Simulation summary

formula, space group, system, theory, energy of hydrolysis to NH3 [eV per H₂O]
monoclinic AlN3SiSr, P21, anion: N, DFT (r2SCAN), -1.82
tetragonal N11Si6Y3, P4bm, anion: N, DFT (r2SCAN), -2.09
In2Ti5N3, R-3m, anion: N, DFT (r2SCAN), -1.58
orthorhombic Ga2MgN4Si, Pmn21, anion: N, r²SCAN+rVV10, -1.51